{"formula": "substitutional Mo at the Co site of the coincident-site heterointerface between Si-terminated CoSi2(111) and a two-layer graphene stack", "case": "one solute atom per 1.10 nm², matched at 3:7 surface cells, rotated by 10.9°, graphene strained by 0.1% and 0.1%", "xc": "rev-vdW-DF2", "remark": "not checked against measurements; an idealized interface, with no sites tried inside the graphene; a lower, rearranged form isn't counted", "segregation energy from its most stable form, off the lattice sites beside an empty Co site, in bulk CoSi2 (negative if bound) (most stable site) [eV]": -0.53}
{"formula": "W_Co at the Si-terminated CoSi2(111)/Ta-terminated WC-type TaN(0001) coincidence interface", "case": "area per solute 0.86 nm², supercell with 7:12 surface cells, rotation angle 10.9°, in-plane strains in TaN of -2.2% and -2.2%", "xc": "RPBE", "remark": "not checked against measurements; an idealized interface, with no sites tried inside the TaN", "segregation energy from its most stable form, off the lattice sites beside an empty Co site, in bulk CoSi2 (negative if bound) (most stable site) [eV]": -1.78}